| Crystal | Space group | Theory | Remark | Result |
|---|---|---|---|---|
| Zn₂AlO₂N | Cmc2₁, no. 36 | r2SCAN | - | energy of formation -1.7 eV per atom |
| sodium cadmium oxide NaCd₃O₄ | Cmmm, no. 65 | r2SCAN | - | shear modulus 43 GPa; Young's modulus 115 GPa |
| magnesium vanadium oxide Mg₂VO₃ | Immm, no. 71 | r2SCAN+U | without LO-TO splitting | top optical phonon 536 cm⁻¹ |
| titanium vanadium oxide Ti₂VO₄ | Fdd2, no. 43 | r2SCAN+U with independent particles and r2SCAN+U's gap, at long wavelengths | - | long-wave birefringence by independent particles 0.103; long-wave refractive index by independent particles 2.73 |